Calculations on a free-standing (011) film of 8 cation layers cut from polar orthorhombic (Pca21) Hf0.5Zr0.5O2 (polar axis c, Hf and Zr in alternate planes, at -3% biaxial strain, bare) with PBEsol on r²SCAN+rVV10 geometries (remark: not checked against measurements; it may have no barrier to the lower form; only metastable) yield an E_vac(P+ face) − E_vac(P− face) of -1.20 eV.